Calculated properties

r²SCAN+rVV10 gives a metal–ferroelectric–metal stack (P4mm PbTiO3 (001) film, IrAl (001) electrodes with Ir termination, short-circuited) (17 cation planes thick, ending in PbO, CsCl-type IrAl strained to fit the film, abrupt single-domain model, planes counted from the interface that the polarization points away from) (remark: not checked against measurements; the electrode is strained by up to 8.3%) a LDOS at EF (cation plane 1) of 0.13 per eV per cation, a LDOS at EF (cation plane 2) of 0.041 per eV per cation, a LDOS at EF (cation plane 3) of 0.0046 per eV per cation, a LDOS at EF (cation plane 4) of 0.0013 per eV per cation, a LDOS at EF (cation plane 5) of 0.00012 per eV per cation and a LDOS at EF (cation plane 6) of 4.1e-05 per eV per cation.